| Compound | Space group | Case | Method | Remark | Result | lab value |
|---|---|---|---|---|---|---|
| orthorhombic B1 S1 | Fmm2 | - | r2SCAN+rVV10 | - | optical reflectance for 589 nm light 19.62 %; n(589 nm) 2.591; extinction coefficient at 589 nm 0.000; n(193 nm) 3.772; extinction coefficient at 193 nm 1.136 | - |
| orthorhombic Mg2 Mo1 Se5 | Cmcm | pressure: 15 GPa | BEEF-vdW | - | optical reflectance for 589 nm light 52.07 %; extinction coefficient at 589 nm 2.951; n(193 nm) 1.937; extinction coefficient at 193 nm 1.909 | - |
| BaCa3O12 | C2 | - | HSE | - | optical reflectance for 589 nm light 7.010 %; n(589 nm) 1.720; extinction coefficient at 589 nm 0.000; n(193 nm) 2.016; extinction coefficient at 193 nm 0.035 | - |
| trigonal Ca1 O6 W2 | P-31m | - | MS2 | - | optical reflectance for 589 nm light 8.112 %; n(589 nm) 1.796; extinction coefficient at 589 nm 0.008; n(193 nm) 1.816; extinction coefficient at 193 nm 0.633 | - |
| AlP5N5As | P-6m2 | - | rev-vdW-DF2 | - | optical reflectance for 589 nm light 46.95 %; n(589 nm) 3.244; extinction coefficient at 589 nm 2.539; n(193 nm) 1.550; extinction coefficient at 193 nm 2.105 | - |
| orthorhombic As1 La1 N1 Ni2 | Cmcm | shear strain of +4.5% between the [001] and [010] directions | r²SCAN | - | optical reflectance for 589 nm light 45.19 %; n(589 nm) 2.406; extinction coefficient at 589 nm 2.441; n(193 nm) 2.076; extinction coefficient at 193 nm 1.367 | - |
| hexagonal Pt2 Si3 | P63/mmc | +0.5% axial strain in the [11-20] direction | OFR2 | - | optical reflectance for 589 nm light 47.51 %; n(589 nm) 2.922; extinction coefficient at 589 nm 2.624; n(193 nm) 2.088; extinction coefficient at 193 nm 2.014 | - |
| orthorhombic Au1 Bi1 O1 S1 | Cmme | - | LAK | - | optical reflectance for 589 nm light 32.55 %; n(589 nm) 3.549; extinction coefficient at 589 nm 0.594; n(193 nm) 1.715; extinction coefficient at 193 nm 2.275 | - |
| antiperovskite Sc3InN | - | - | AM05 | - | optical reflectance for 589 nm light 52.42 %; n(589 nm) 4.161; extinction coefficient at 589 nm 2.889; n(193 nm) 1.153; extinction coefficient at 193 nm 2.024 | - |
| tetragonal N3 Ti4 | I4/mmm | pressure: 7.5 GPa | GGA-PBEsol | - | optical reflectance for 589 nm light 55.89 %; n(589 nm) 2.667; extinction coefficient at 589 nm 3.277; n(193 nm) 2.021; extinction coefficient at 193 nm 1.802 | - |
| tetragonal Mo3 Ta4 | I4/mmm | - | r²SCAN | - | optical reflectance for 589 nm light 53.75 %; n(589 nm) 3.399; extinction coefficient at 589 nm 3.169; n(193 nm) 1.198; extinction coefficient at 193 nm 3.339 | - |
| Au3In | I4/mmm | - | GGA-PBEsol | - | optical reflectance for 589 nm light 73.93 %; n(589 nm) 1.528; extinction coefficient at 589 nm 4.130; n(193 nm) 1.343; extinction coefficient at 193 nm 1.790 | - |
| hexagonal Bi2 P1 Ti6 | P-62m | - | GGA-PBEsol | - | optical reflectance for 589 nm light 49.23 %; n(589 nm) 2.968; extinction coefficient at 589 nm 2.764; n(193 nm) 1.430; extinction coefficient at 193 nm 2.524 | - |
| tetragonal Cu5 Ta1 | P4/mmm | - | OFR2 | - | optical reflectance for 589 nm light 71.52 %; n(589 nm) 1.580; extinction coefficient at 589 nm 3.941; n(193 nm) 1.401; extinction coefficient at 193 nm 2.156 | - |
| monoclinic Pt2 Si4 Zr3 | C2/m | (010) biaxial strain, ε = -0.75% | TASK | - | optical reflectance for 589 nm light 51.02 %; n(589 nm) 3.383; extinction coefficient at 589 nm 2.901; n(193 nm) 2.012; extinction coefficient at 193 nm 2.157 | - |
| rhombohedral Y2 Zn17 | R-3m | - | r²SCAN | - | optical reflectance for 589 nm light 59.03 %; n(589 nm) 3.998; extinction coefficient at 589 nm 3.749; n(193 nm) 0.488; extinction coefficient at 193 nm 2.181 | - |
| cubic Ni1 Pt3 Si8 | Pm-3m | - | r²SCAN | - | optical reflectance for 589 nm light 38.29 %; extinction coefficient at 193 nm 2.070 | - |
| orthorhombic Ge4 Nb1 Ti2 Zr3 | Amm2 | (100) biaxial strain, ε = +1.6% | GGA-PBEsol | - | optical reflectance for 589 nm light 49.95 %; n(589 nm) 3.446; extinction coefficient at 589 nm 2.788; n(193 nm) 1.798; extinction coefficient at 193 nm 2.800 | - |
| tetragonal Cu8 Nb1 | I4/mmm | lattice fixed to that of NbRh8 | r²SCAN | - | optical reflectance for 589 nm light 51.04 %; n(589 nm) 3.732; extinction coefficient at 589 nm 2.846; n(193 nm) 1.064; extinction coefficient at 193 nm 2.020 | - |
| tetragonal Cu1 Mg1 S1 Te1 | P4/mmm | - | MS-B86bl | - | optical reflectance for 589 nm light 16.09 %; n(589 nm) 1.846; extinction coefficient at 589 nm 0.837; n(193 nm) 2.121; extinction coefficient at 193 nm 1.779 | - |
| tetragonal Ru1 V7 | I4/mmm | - | rSCAN | - | optical reflectance for 589 nm light 61.98 %; n(589 nm) 3.631; extinction coefficient at 589 nm 4.093; n(193 nm) 0.727; extinction coefficient at 193 nm 2.410 | - |
| Mg2Y3 | P4/mmm | at 3 GPa | revTPSS | - | optical reflectance for 589 nm light 55.23 %; n(589 nm) 2.796; extinction coefficient at 589 nm 3.252; extinction coefficient at 193 nm 2.012 | - |
| TiAlO3 | Pnma | +3% biaxial strain in the (001) plane | r²SCAN | - | optical reflectance for 589 nm light 9.969 %; n(589 nm) 1.921; extinction coefficient at 589 nm 0.055; n(193 nm) 2.342; extinction coefficient at 193 nm 1.286 | - |
| TiIr | Pm-3m | at 8 GPa | v2-sregTM | - | optical reflectance for 589 nm light 43.75 %; n(589 nm) 3.711; extinction coefficient at 589 nm 2.048; n(193 nm) 1.132; extinction coefficient at 193 nm 2.607 | - |
| orthorhombic Ni3 Ti1 | Pmmn | - | GGA-PBEsol | - | optical reflectance for 589 nm light 57.59 %; n(589 nm) 4.053; extinction coefficient at 589 nm 3.563; n(193 nm) 0.876; extinction coefficient at 193 nm 1.804 | - |
| orthorhombic B2 Ir1 | Pmmn | pressure: 15 GPa | r²SCAN | - | optical reflectance for 589 nm light 56.50 %; n(589 nm) 2.496; extinction coefficient at 589 nm 3.276; n(193 nm) 2.234; extinction coefficient at 193 nm 1.723 | - |
| SnSi5C2 | Pmm2 | +5.4% shear strain between [010] and [100] | r²SCAN | - | optical reflectance for 589 nm light 58.42 %; n(589 nm) 3.525; n(193 nm) 1.037; extinction coefficient at 193 nm 2.614 | - |
| orthorhombic ordered Cd0.5Zn0.5S | Amm2 | - | GGA-PBEsol | - | optical reflectance for 589 nm light 29.50 %; n(589 nm) 3.361; extinction coefficient at 589 nm 0.230; n(193 nm) 2.260 | - |
| monoclinic Ga4 S2 Se3 Te1 | Pm | - | mTASK | - | optical reflectance for 589 nm light 23.01 %; n(589 nm) 2.795; extinction coefficient at 589 nm 0.345; n(193 nm) 2.373; extinction coefficient at 193 nm 1.473 | - |
| orthorhombic Ag2 O1 | Pnma | - | GGA-PBEsol | - | optical reflectance for 589 nm light 34.69 %; n(589 nm) 2.891; extinction coefficient at 589 nm 1.601; n(193 nm) 1.412; extinction coefficient at 193 nm 1.305 | Ag2 O1 (Pn-3m): refractive index = 2.7 |
| tetragonal Co2 Si2 U1 | P4/nmm | - | GGA-PBEsol | - | optical reflectance for 589 nm light 59.12 %; n(589 nm) 2.840; extinction coefficient at 589 nm 3.611; n(193 nm) 2.295; extinction coefficient at 193 nm 1.947; lowest optical phonon frequency at Γ (imaginary shown as negative) 60.27 cm-1 | - |
| tetragonal Hf1 O10 V2 W1 | P4 | pressure: 10 GPa | GGA-PBEsol | doubtful: two programs disagree under PBEsol | optical reflectance for 589 nm light 21.92 %; extinction coefficient at 193 nm 1.379 | - |